DFT results

Compound & Symmetry & Method & Result \\
\hline
Ca$_{2}$Sb$_{2}$O$_{6}$(O$_{2}$) & P$\bar{1}$ & r2SCAN meta-GGA & mean Bader charge (Ca) 1.64 e; mean Bader charge (Sb) 3.02 e; mean Bader charge (O) -1.17 e \\
Ca$_{2}$CuBe$_{2}$P$_{3}$ & P6$_{3}$/mmc & r2SCAN meta-GGA & mean Bader charge (Ca) 1.43 e; mean Bader charge (Cu) -0.12 e; mean Bader charge (Be) 1.60 e; mean Bader charge (P) -1.98 e \\
LiNp$_{2}$Cl$_{11}$ & Ibam & r2SCAN+rVV10 & mean Bader charge (Li) 0.93 e; mean Bader charge (Np) 2.37 e; mean Bader charge (Cl) -0.52 e \\
RhO(SO4) & C2/c & r2SCAN meta-GGA & mean Bader charge (Rh) 1.76 e; mean Bader charge (S) 4.08 e; mean Bader charge (O) -1.17 e \\
La4NiAg3 & P4/mmm & r2SCAN meta-GGA & mean Bader charge (La) 1.26 e; mean Bader charge (Ni) -1.34 e; mean Bader charge (Ag) -1.23 e \\
SrNi2Sn2 & P4/nmm & r2SCAN meta-GGA & mean Bader charge (Sr) 1.38 e; mean Bader charge (Ni) -0.55 e; mean Bader charge (Sn) -0.14 e \\
YCu$_{4}$Co$_{3}$O$_{12}$ & Im$\bar{3}$ & r2SCAN+U & mean Bader charge (Y) 2.29 e; mean Bader charge (Cu) 1.44 e; mean Bader charge (Co) 1.56 e; mean Bader charge (O) -1.06 e \\
Hf$_{2}$PdPt$_{5}$ & Pbam & r2SCAN meta-GGA & mean Bader charge (Hf) 1.99 e; mean Bader charge (Pd) -0.36 e; mean Bader charge (Pt) -0.72 e \\